Computed values

Task: estimate the HSE06 on r2SCAN geometries result for an In atom (bonded to 5 O; 2.75 Å from the defect) at an O vacancy (charge +2; the missing O was bonded to 3 In; nearest metals In at 2.3 Å, In at 2.5 Å, In at 2.7 Å, Ga at 3.2 Å and Ga at 3.6 Å) in low-density amorphous InGaZnO<sub>4</sub> (4.75 g/cm³) (remark: such values missed their lab check, which had only other elements; a learned potential made the glass).
Answer: ¹¹⁵In quadrupolar coupling constant C_Q 313 MHz